First-principles data

Q: What does GGA-PBE give for pre-perovskite PbTiO₃ (-1.5% biaxial strain in the (110) plane)?
A: The electron effective mass is 1.15 m_e.

Q: What does vdW-DF-cx give for Ge2SnTiO6 [P4/mmm]?
A: The electron effective mass is 0.28 m_e.